Simulation summary

Task: estimate the DFT (r2SCAN) result for the (110) surface of SrRhAuGa2 [P4/nmm] (8.7 Å film) (remark: doubtful).
Answer: density of states N(E) averaged over approximately E$_{F}$ ± 0.2 eV 0.394 states/eV per atom

Q: What does hybrid DFT (HSE06) give for the (1 1 0) face of Ta$_{2}$MnFe [P4/mmm, #123] (t$_{film}$ = 8.6 Å)?
A: The density of states N(E) averaged over approximately E$_{F}$ ± 0.2 eV is 0.479 states/eV per atom, the spin polarisation in the vicinity of the Fermi level is 4.57 % and the maximum local spin moment is 3.706 μB.

Q: What does DFT-PBEsol give for the (010) surface of La2NiGaSi2 [Imm2] (8.4 Å film)?
A: The density of states N(E) averaged over approximately E$_{F}$ ± 0.2 eV is 0.619 states/eV per atom.

Task: estimate the vdW-DF-cx result for the (111) surface of MoZn3 [Pm-3m] (11.0 Å film).
Answer: density of states N(E) averaged over approximately E$_{F}$ ± 0.2 eV 0.563 states/eV per atom